| Compound | Case | Theory | Remark | Minimum bond distance r_min(O–Si) [Å] | Maximum bond distance r_max(O–Si) [Å] | O(surface)-Al(adsorbate) bond distance [Å] |
|---|---|---|---|---|---|---|
| dehydrated amorphous SiO2 surface exposing strained silicon atoms and bearing 1.4 free OH groups per square nanometer | surface O atom (bonded to 2 Si, and to Al of the adsorbate; 1.9 Å below the adsorbate-free surface's top heavy atom) beside reacted AlMe3 (split into C2H6Al (on O) and CH3 (on Si)), surface coverage 0.69 nm⁻² | r2SCAN+rVV10 | one small patch, and a learned potential made the glass; the surface is metastable, as it has a lower form; other products may be lower | 1.71 | 1.72 | 2.11 |